DFT results

Formula	System	Functional	Remark	Result
trimethyl(pyrrolidino)silane adsorbed on bare monoclinic WO3(001)	undissociated, 0.92 molecules/nm²	r2SCAN+rVV10	the gap nearly closes, so it's sensitive to the cell and method; at best metastable, as a reacted form is lower in r2SCAN+rVV10	shortest nonbonded distance from adsorbate H to surface W 2.75 Å; largest change in Si-N bond length on adsorption 0.036 Å; largest change in C-N bond length on adsorption -0.013 Å
CH4 adsorption complex on clean W(110)	undissociated, 0.88 molecules/nm²	r2SCAN+rVV10	-	shortest nonbonded distance from adsorbate H to surface W 2.74 Å; largest change in C-H bond length on adsorption 0.009 Å